DFT results

CrAgO<sub>2</sub>F<sub>2</sub> (P2<sub>1</sub>/m) | r2SCAN+U | field gradient Vzz (Ag): 4.25 ×10²¹ V/m² | field gradient's asymmetry (Ag): 0.24 | field gradient Vzz (Cr): -3.61 ×10²¹ V/m² | field gradient's asymmetry (Cr): 0.23 | quadrupole coupling size (Cr): 13.1 MHz | highest NQR line (Cr): 6.61 MHz
Ti2Ga (P63/mmc) | r2SCAN | field gradient Vzz (Ga): 2.06 ×10²¹ V/m² | field gradient's asymmetry (Ga): 0.00 | quadrupole coupling size (Ga): 8.53 MHz | highest NQR line (Ga): 4.26 MHz
SnPt<sub>2</sub>Ba<sub>2</sub> (C2/c) | r2SCAN | field gradient Vzz (Ba): -13.2 ×10²¹ V/m² | field gradient's asymmetry (Ba): 0.82 | quadrupole coupling size (Ba): 75.0 MHz | highest NQR line (Ba): 41.5 MHz | field gradient Vzz (Sn): -4.68 ×10²¹ V/m² | field gradient's asymmetry (Sn): 0.87
Zn<sub>2</sub>Ni<sub>2</sub>MgLa (P-3m1) | r2SCAN | field gradient Vzz (Zn): 5.15 ×10²¹ V/m² | field gradient's asymmetry (Zn): 0.00 | quadrupole coupling size (Zn): 15.2 MHz | highest NQR line (Zn): 4.55 MHz
Sc<sub>5</sub>BTe<sub>4</sub> (I4/m) | r2SCAN | field gradient Vzz (B): 0.93 ×10²¹ V/m² | field gradient's asymmetry (B): 0.00 | quadrupole coupling size (B): 0.917 MHz | highest NQR line (B): 0.458 MHz | field gradient Vzz (Te): 4.97 ×10²¹ V/m² | field gradient's asymmetry (Te): 0.04
LaRaLiTeO<sub>6</sub> (F-43m) | r2SCAN | field gradient Vzz (Li): 0.00 ×10²¹ V/m² | field gradient Vzz (Ra): 0.00 ×10²¹ V/m² | field gradient Vzz (La): 0.00 ×10²¹ V/m² | field gradient Vzz (Te): 0.00 ×10²¹ V/m² | field gradient Vzz (O): 8.97 ×10²¹ V/m² | field gradient's asymmetry (O): 0.71
C<sub>4</sub>H<sub>6</sub>N<sub>7</sub>NaO<sub>2</sub> (P2<sub>1</sub>/c) | r2SCAN+rVV10 | field gradient Vzz (Na): -0.93 ×10²¹ V/m² | field gradient's asymmetry (Na): 0.74 | quadrupole coupling size (Na): 2.35 MHz | highest NQR line (Na): 1.28 MHz
In<sub>3</sub>Au<sub>2</sub>AgY<sub>2</sub>Sr (Amm2) | r2SCAN | field gradient Vzz (Ag): 4.95 ×10²¹ V/m² | field gradient's asymmetry (Ag): 0.29
C<sub>12</sub>H<sub>10</sub>O<sub>4</sub>PbS<sub>2</sub> (C2/c) | r2SCAN+rVV10 | field gradient Vzz (Pb): 23.1 ×10²¹ V/m² | field gradient's asymmetry (Pb): 0.15 | field gradient Vzz (S): 16.0 ×10²¹ V/m² | field gradient's asymmetry (S): 0.56 | quadrupole coupling size (S): 26.8 MHz | highest NQR line (S): 14.1 MHz
AlReCl8 (Cmcm) | r2SCAN+rVV10 | field gradient Vzz (Al): -2.80 ×10²¹ V/m² | field gradient's asymmetry (Al): 0.99 | quadrupole coupling size (Al): 9.93 MHz | highest NQR line (Al): 2.63 MHz | field gradient Vzz (Re): 24.1 ×10²¹ V/m² | field gradient's asymmetry (Re): 0.12
TiAlMg<sub>30</sub>O<sub>32</sub> (P4/mmm) | r2SCAN+U | field gradient Vzz (Al): -2.44 ×10²¹ V/m² | field gradient's asymmetry (Al): 0.00 | quadrupole coupling size (Al): 8.67 MHz | highest NQR line (Al): 2.60 MHz | field gradient Vzz (Ti): 3.91 ×10²¹ V/m² | field gradient's asymmetry (Ti): 0.00
Fr4PuO5 (I4) | r2SCAN+U | field gradient Vzz (Fr): -28.0 ×10²¹ V/m² | field gradient's asymmetry (Fr): 0.78
MgPt9Sn2 (P4/mmm) | r2SCAN | field gradient Vzz (Mg): -0.07 ×10²¹ V/m² | field gradient's asymmetry (Mg): 0.00 | quadrupole coupling size (Mg): 0.315 MHz | highest NQR line (Mg): 0.094 MHz | field gradient Vzz (Sn): 1.12 ×10²¹ V/m² | field gradient's asymmetry (Sn): 0.00
InNi<sub>2</sub>Mg<sub>8</sub> (C2/m) | r2SCAN | field gradient Vzz (In): -2.56 ×10²¹ V/m² | field gradient's asymmetry (In): 0.28 | quadrupole coupling size (In): 47.8 MHz | highest NQR line (In): 7.92 MHz
CeLiPo<sub>2</sub> (R-3m) | r2SCAN+rVV10 | field gradient Vzz (Li): 0.005 ×10²¹ V/m² | field gradient's asymmetry (Li): 0.01 | quadrupole coupling size (Li): 0.0051 MHz | highest NQR line (Li): 0.0026 MHz | field gradient Vzz (Po): -0.22 ×10²¹ V/m² | field gradient's asymmetry (Po): 0.32
VTlCl<sub>3</sub> (P6<sub>3</sub>/mmc) | r2SCAN+U+rVV10 | field gradient Vzz (Cl): -4.85 ×10²¹ V/m² | field gradient's asymmetry (Cl): 0.39 | quadrupole coupling size (Cl): 9.58 MHz | highest NQR line (Cl): 4.91 MHz
Mo<sub>2</sub>V<sub>5</sub>Nb (I4/mmm) | r2SCAN | field gradient Vzz (Nb): 0.79 ×10²¹ V/m² | field gradient's asymmetry (Nb): 0.00 | quadrupole coupling size (Nb): 6.13 MHz | highest NQR line (Nb): 1.02 MHz | field gradient Vzz (Mo): 0.75 ×10²¹ V/m² | field gradient's asymmetry (Mo): 0.54
LaCuGaAl (R3m) | r2SCAN | field gradient Vzz (La): 0.00 ×10²¹ V/m² | field gradient Vzz (Cu): 0.24 ×10²¹ V/m² | field gradient's asymmetry (Cu): 0.00 | quadrupole coupling size (Cu): 1.29 MHz | highest NQR line (Cu): 0.643 MHz | field gradient Vzz (Ga): 0.27 ×10²¹ V/m²
Sn<sub>4</sub>Pt<sub>2</sub>Cr (R-3m) | r2SCAN | field gradient Vzz (Cr): -6.06 ×10²¹ V/m² | field gradient's asymmetry (Cr): 0.00 | quadrupole coupling size (Cr): 22.0 MHz | highest NQR line (Cr): 11.0 MHz
Rh<sub>7</sub>La<sub>3</sub>P<sub>2</sub> (Cmmm) | r2SCAN | field gradient Vzz (P): -0.90 ×10²¹ V/m² | field gradient's asymmetry (P): 0.41
Pt<sub>4</sub>TiHf<sub>2</sub>Sb<sub>4</sub> (I-42m) | r2SCAN | field gradient Vzz (Hf): -1.12 ×10²¹ V/m² | field gradient's asymmetry (Hf): 0.00 | quadrupole coupling size (Hf): 91.3 MHz | highest NQR line (Hf): 19.6 MHz | field gradient Vzz (Ti): -1.27 ×10²¹ V/m² | field gradient's asymmetry (Ti): 0.00
ScAgSrF<sub>6</sub> (P-31c) | r2SCAN | field gradient Vzz (Sc): 0.29 ×10²¹ V/m² | field gradient's asymmetry (Sc): 0.00 | quadrupole coupling size (Sc): 1.52 MHz | highest NQR line (Sc): 0.325 MHz | field gradient Vzz (F): -3.39 ×10²¹ V/m² | field gradient's asymmetry (F): 0.15
CaSiP<sub>2</sub> (I-42d) | r2SCAN | field gradient Vzz (Ca): 3.53 ×10²¹ V/m² | field gradient's asymmetry (Ca): 0.00 | quadrupole coupling size (Ca): 3.49 MHz | highest NQR line (Ca): 0.747 MHz | field gradient Vzz (Si): 2.52 ×10²¹ V/m² | field gradient's asymmetry (Si): 0.00
TiTlCsSe<sub>3</sub> (C2/m) | r2SCAN+rVV10 | field gradient Vzz (Ti): 4.38 ×10²¹ V/m² | field gradient's asymmetry (Ti): 0.22 | quadrupole coupling size (Ti): 26.1 MHz | highest NQR line (Ti): 5.57 MHz
Al<sub>3</sub>ZnY<sub>3</sub>Ge<sub>2</sub> (P-62m) | r2SCAN | field gradient Vzz (Y): 2.93 ×10²¹ V/m² | field gradient's asymmetry (Y): 0.12 | field gradient Vzz (Zn): -1.91 ×10²¹ V/m² | field gradient's asymmetry (Zn): 0.00 | quadrupole coupling size (Zn): 5.64 MHz | highest NQR line (Zn): 1.69 MHz
La5Ru3Ga2 (I213) | r2SCAN | field gradient Vzz (Ru): -15.8 ×10²¹ V/m² | field gradient's asymmetry (Ru): 0.80 | quadrupole coupling size (Ru): 176 MHz | highest NQR line (Ru): 48.1 MHz | field gradient Vzz (Ga): 6.96 ×10²¹ V/m² | field gradient's asymmetry (Ga): 0.00
BaLi<sub>2</sub>GeSe<sub>2</sub>S<sub>2</sub> (C2) | r2SCAN | field gradient Vzz (Li): 0.172 ×10²¹ V/m² | field gradient's asymmetry (Li): 0.05 | quadrupole coupling size (Li): 0.166 MHz | highest NQR line (Li): 0.083 MHz | field gradient Vzz (Ba): -2.59 ×10²¹ V/m² | field gradient's asymmetry (Ba): 0.22
SnIrO4 (Cmmm) | r2SCAN | field gradient Vzz (Sn): -6.02 ×10²¹ V/m² | field gradient's asymmetry (Sn): 0.54
Zr3Ir2PdZn2Al (Amm2) | r2SCAN | field gradient Vzz (Pd): 6.10 ×10²¹ V/m² | field gradient's asymmetry (Pd): 0.47 | quadrupole coupling size (Pd): 97.3 MHz | highest NQR line (Pd): 28.1 MHz | field gradient Vzz (Zn): 2.69 ×10²¹ V/m² | field gradient's asymmetry (Zn): 0.40
SrSnAs<sub>2</sub>O<sub>8</sub> (C2/m) | r2SCAN | field gradient Vzz (As): -7.98 ×10²¹ V/m² | field gradient's asymmetry (As): 0.12 | quadrupole coupling size (As): 60.0 MHz | highest NQR line (As): 30.1 MHz
TlKCsSb (Amm2) | r2SCAN+rVV10 | field gradient Vzz (Cs): 12.5 ×10²¹ V/m² | field gradient's asymmetry (Cs): 0.50 | quadrupole coupling size (Cs): 1.04 MHz | highest NQR line (Cs): 0.217 MHz | field gradient Vzz (K): 1.63 ×10²¹ V/m² | field gradient's asymmetry (K): 0.41
Pd<sub>13</sub>Se<sub>2</sub> (P-1) | r2SCAN | field gradient Vzz (Se): -2.88 ×10²¹ V/m² | field gradient's asymmetry (Se): 0.76